DFT results

According to HSE06@PBE, ordered W0.5Mo0.5O3 (space group #99) ((001)-plane biaxial strain: -0.75%) has a calculated Eg of 1.8 eV. At the PW91 level, LiSr3SbO6 (space group #167) shows a calculated Eg of 2.9 eV.